{"formula": "Cu₂Ti₃O₈", "sg": "C2/m", "xc": "r²SCAN", "Néel transition temperature [K]": 19, "mean-field ordering temperature [K]": 37, "Curie–Weiss θ [K]": -48, "magnon bandwidth [meV]": 18, "highest magnon speed [km/s]": 6.0, "velocity of the slowest spin waves [km/s]": 4.0}